Calculated properties

When Pt2In3 [P-3m1] (along: 0 0 1) is calculated with r²SCAN, the ideal tensile strength is 6.9 GPa and the critical tensile strain εc at peak stress is 8 %.